r2SCAN+rVV10 run on a free-standing (011) film of 8 cation layers cut from polar orthorhombic (Pca21) Hf0.5Zr0.5O2, polar axis c, Hf and Zr in alternate planes, at +3% biaxial strain, bare, faces named by its polarization as cut (remark: not checked against measurements; the film left that phase as it relaxed, and what it became depends on the search) finished: mean M–(μ_3-O) bond distance on the face with negative bound charge = 2.18 Å, mean Bader charge on O atoms coordinated to 3 cations on the negatively poled surface = -1.32 e
r2SCAN+rVV10 run on (111) slab in vacuum with 5 cation layers cleaved from bulk cubic ZrO₂ (space group P-43m), in-plane lattice relaxed, with areas as cut, bare, held to its symmetry (remark: not checked against measurements; keeps its phase only while its symmetry is held) finished: average bond length of 3-fold coordinated O at the surface with the higher vacuum level = 2.19 Å, average Bader charge of O bonded to 3 cations at the surface with the higher vacuum level = -1.34 e, average bond length of 4-fold coordinated O at the surface with the higher vacuum level = 2.19 Å, average Bader charge of O bonded to 4 cations at the surface with the higher vacuum level = -1.35 e
r2SCAN+rVV10 run on substrate-free HfO₂ film 3 cation layers thick, cut parallel to the (101) plane of the tetragonal P42/nmc crystal, indexing cell: 3.6 × 3.6 × 5.2 Å, surface substitution: O → 2 F, count on each face: 4 per 45 Å² cell (remark: not checked against measurements; it may have no barrier to the lower form; only metastable) finished: average bond length d_avg of surface O coordinated to 3 metal atoms = 2.14 Å, average Bader charge of surface O_3c = -1.32 e